Simulation summary

LAK on r2SCAN geometries run on amorphous gallium-zinc oxide (2:1 Ga:Zn), Zn atom (bonded to 4 O; 3.98 Å from the defect) at interstitial H (charge +1; as a hydroxyl; nearest metals Ga at 2.3 Å, Ga at 2.6 Å, Ga at 2.7 Å, Ga at 3.1 Å and Ga at 3.3 Å) (remark: such values missed their lab check; a learned potential made the glass; includes a lasting rearrangement of the glass; the sign means little, as η is near 1) finished: ⁶⁷Zn quadrupole coupling C_Q (eQV_zz/h) = -13.8 MHz